We ran LAK on r2SCAN geometries on an O atom (bonded to 3 Ga; 3.58 Å from the defect) at interstitial H (charge -1; as H on metal; nearest metals Zn at 1.6 Å, Zn at 1.7 Å, In at 3.2 Å, In at 3.4 Å and Zn at 3.4 Å) in low-density amorphous InGaZnO4 (5.53 g/cm³) (remark: such values missed their lab check; a learned potential made the glass; usually not the lowest form at this charge) and found that its ¹⁷O quadrupole coupling constant (C_Q) is 5.23 MHz.
We ran harmonic transition-state theory on rev-vdW-DF2 on acac ligand loss from Zn(acac)* to give Zn* + acac* on Ir(111) (acac: acetylacetonate) (remark: this method missed its lab check on barriers) and found that its log10 k_fwd (s⁻¹) at 200 °C is 6.8, its log10 k_fwd (s⁻¹) at 300 °C is 8.0, its log10 k_fwd (s⁻¹) at 400 °C is 8.9 and its log10 of the backward rate constant in site⁻¹ s⁻¹ at 300 °C and unit coverages is 9.9.
When SrTiO3 (perovskite, 4 f.u. cell, 3 Ba in place of Sr) (lowest arrangement found, (110) film at -2% biaxial strain, space group Pmm2, pseudocubic axes a ≤ b, single domain at 0 K and fixed strain) is calculated with DFT-PBEsol (remark: the same calculation in r2SCAN+rVV10 missed its lab check; for one orientation of the dopants; the cell is polar, so this may be a frozen ferroelectric's response; omits the quantum motion that keeps real SrTiO3 non-polar), the average static dielectric constant is 93.3, the out-of-plane static dielectric constant is 51.9, the εs along a is 59.3, the static dielectric constant along b is 59.3 and the c-axis static κ is 161.
We ran RPBE-D3//r2SCAN+rVV10 on H2S on alpha-Al2O3(1-102) bearing 4.1 singly coordinated OH and 4.1 bridging OH per nm² (0.82 intact molecules per nm²) (remark: not checked against measurements; at best metastable, as a reacted form is lower in r2SCAN+rVV10) and found that its Ead (negative values indicate attraction to the surface) is -0.84 eV.
When the aqueous cleavage of the Si-N bond of Si(NH2)2F-NHSiH3 (a cluster model of silicon nitride) by water (3 further explicit waters, in pure water, associative path) is calculated with DLPNO-CCSD(T)/CBS//B3LYP-D4 plus ωB97M-V/SMD solvation (remark: this method missed its lab check), the ΔG(INT3, adduct) vs. separated reactants at 25 °C is 33.3 kJ mol⁻¹, the G(INT4, adduct) − G(separated reactants) at 25 °C is 9.2 kJ mol⁻¹ and the relative Gibbs energy of the post-reaction complex (25 °C, separated reactants as zero) is -55.2 kJ mol⁻¹.
We ran rev-vdW-DF2//r2SCAN+rVV10 on HF adsorbed on fluorinated anatase TiO2(001), with 4.7 terminal F per nm² (coverage 0.78 per nm², intact) (remark: not checked against measurements; the real surface's reconstruction is left out) and found that its Ead (negative values indicate attraction to the surface) is -0.46 eV.
When pivalic acid adsorbed on methylated amorphous SiO2 with 2.8 Si-CH3/nm² and 1.4 OH/nm² (model of SiOCH) (10 Pa gas pressure, 1.45 nm² cell) is calculated with transition-state theory on HSE06-D3(BJ)//r2SCAN+rVV10 (remark: not checked against measurements; one patch of a glass that a learned potential made; the slab may have a lower form), the log10 of the equilibrium site occupancy (fraction of sites) by the intact molecule at 250 °C, neglecting reactions is -5.4.
We ran r2SCAN ΔSCF on r2SCAN+rVV10 geometries on an N atom (in ClH7HfN3Si; bonded to 2 H, Si and Hf) of the adsorbed product of the step Hf-N-H* + SiH2Cl2 → Hf-N-SiH2Cl* + HCl (earlier: HfCl4 binds at N-H and loses Cl as HCl, then NH3 replaces the grafted group's Cl with NH2, releasing HCl (three times)) on β-Si3N4(0001) with 6.0 NH2 and 6.0 NH per nm² (coverage 0.67 per nm²) (remark: not checked against measurements; the product may have lower forms) and found that its N 1s binding energy shift relative to N bonded to 3 H in gas-phase NH3 is -3.53 eV, its N 1s binding-energy shift excluding final-state relaxation, relative to N coordinated to 3 H in gaseous NH3 is -1.08 eV and its screening contribution to the N 1s binding energy shift with respect to N bound to 3 H atoms in gaseous NH3 is -2.45 eV.
We ran ωB97M-V//ωB97X-D3(BJ) on gaseous VS (name: vanadium monosulfide) (remark: a ground state's spin is unsure; spin-contaminated) and found that its V 4s character of the excess-electron orbital in the relaxed anion is 70 %, its S 3p character of the excess-electron orbital in the relaxed anion is 4 %, its share of the attached electron's orbital in the relaxed anion not accounted for by the isolated atoms' occupied shells is 20 % and its root-mean-square radius of the excess electron's orbital at the optimized anion geometry is 2.4 Å.
When diffusion of subsurface H toward the Ni/Si-terminated NiSi(111) surface (axes b < a < c, the most weakly bound atom of an adsorbed layer of 10.4 H atoms/nm² (8 per cell), with the others left on the surface, from its most stable site 2.15 to 4.3 Å deep to that up to 2.15 Å deep) is calculated with r2SCAN+rVV10 on rescaled rev-vdW-DF2 geometries (remark: not checked against measurements), the overall activation energy (no ZPE) is 0.39 eV.
When a free pair of neutral yttrium and rhodium atoms (putative electronic ground state) is calculated with scalar-relativistic r2SCAN, the highest occupied molecular orbital (HOMO) energy at r = 0.7 Å is -2.43 eV, the highest occupied molecular orbital (HOMO) energy at r = 0.8 Å is -3.08 eV, the highest occupied molecular orbital (HOMO) energy at r = 0.9 Å is -3.36 eV, the highest occupied molecular orbital (HOMO) energy at r = 1 Å is -3.42 eV, the highest occupied molecular orbital (HOMO) energy at r = 1.1 Å is -3.39 eV and the highest occupied molecular orbital (HOMO) energy at r = 1.2 Å is -3.37 eV.
When the formation of MoF5* and NH3* from Mo(NH3)F5* on the Mo/N-terminated (001) facet of β-phase Mo2N is calculated with optB88-vdW//rev-vdW-DF2 (remark: this method puts whole depositions too far uphill; the program warned about an electronic state), the reaction energy at infinite separation of the adsorbed species is -1.47 eV.